First-principles data

[r2SCAN+DMFT at 600 K with J = 0.2 eV and a fixed double counting] AlCo4Mn3 [I4/mmm], j: 0.2, double counting: fixed, bands: r2scan, kelvin: 600: change in resistivity ρ on lowering the assumed scattering rate from Γ to Γ/10 = 50 %
[r2SCAN+DMFT at 600 K with a fixed double counting] SrMnSb2 [P4/nmm]: change in resistivity ρ on lowering the assumed scattering rate from Γ to Γ/10 = 81 %